Computed values

Crystal & Symmetry & Case & Theory & Remark & Result \\
\hline
NbMo & Fd-3m & (110) surface, 9.0 Å film & HISS & - & work function φ 4.6 eV \\
MgMnAu2 & - & (110) surface slab, thickness ≈ 9 Å, Cd substituted for the outermost Mg & PBEsol & - & mean nearest-neighbor separation 2.726 angstrom; out-of-plane distance between the outermost atoms 7.026 angstrom; substituent–host nearest-neighbor distance in the film 2.832 angstrom \\
Sc4AgZn5 & P4/mmm & (110) surface, 6.9 Å film & MACE-MPA-0 (machine-learned potential) & - & E_surf 1.2 J/m2 \\
Ag8In3 (100) surface & C2/m, no. 12 & film thickness 9.0 Å & LDA & doubtful & mean density of states in a window of roughly ±0.2 eV centred on EF 0.407 states/eV per atom \\
L12 PtNi3 & Pm-3m & Ir substituting for Pt, 1 in 8 & HSE06 & doubtful: it includes the strain energy of another functional's geometry & substitution energy -1.4 eV \\
In6Al7 (10-11) surface & R-3m, no. 166 & film thickness 14.3 Å & PBEsol & - & mean density of states in a window of roughly ±0.2 eV centred on EF 0.460 states/eV per atom \\
ZrMnGa5 & P4/mmm & neutral Ga vacancy (12-fold site), 28-atom cell & BEEF-vdW & - & mean density of states in a window of roughly ±0.4 eV centred on EF 0.453 states/eV per atom; DOS spin polarization near EF -26.51 %; total spin magnetic moment of the cell 7.668 μ_B; largest single-site spin moment (m_max) 2.193 μ_B \\
Mg2BrI3 & Pm, no. 6 & 2D form, 1-layer slab & HSE06+D3 & - & computed lowest direct band-gap energy E_dir 4.673 eV; hole effective mass (harmonic mean over directions) 0.480 mₑ \\